With GGA-PBE, we obtain for Hf6Co8Pd7Ga8 (R3m) a largest atomic spin magnetic moment of 0.890 Bohr magnetons.

Calculations on a free-standing 2D crystal of TiMoSe4 with GFN1-xTB (tight binding) (remark: doubtful: the gap is so narrow that the bands may be crossed or inverted) yield a calculated lowest direct bandgap of 0.070 eV.

With B3LYP, we obtain for CuPt-ordered In0.5Ga0.5Sb (under 2 GPa) a calculated energy gap of 0.6 eV. When In0.5Ga0.5Sb (alloy, F-43m) at ambient pressure is measured, the band gap is 0.43 eV.

With MACE-MPA-0 (machine-learned potential), we obtain for Co4InGe3 (R3) a GH of 60.68 GPa, an E_Hill of 158.9 GPa, a c11 of 235.6 GPa, a c12 of 102.7 GPa, a c13 of 90.75 GPa and a c33 of 214.8 GPa.

Calculations on TiSn2S6 (P-3m1) (+2.4% biaxial strain in the (0001) plane) with PBE+D3(BJ) yield a strain along the (0001) plane normal of -1.832 %.

With GGA-PBEsol, we obtain for trigonal Hg2Cd2S3Se (P3m1, no. 156) an E_f of -0.4 eV atom⁻¹.

With GGA-PBEsol, we obtain for tetragonal ordered GeSe0.5Te0.5 (P4/mmm, no. 123) (under 0.5 GPa) a lowest Γ-point phonon frequency excluding acoustic modes (imaginary reported as negative) of -97.20 cm^-1.

Calculations on tetragonal LaOCl (P4/nmm) (+4.5% biaxial strain in the (100) plane, other dimensions held) with HSE06@PBE yield a calculated energy gap of 6.8 eV.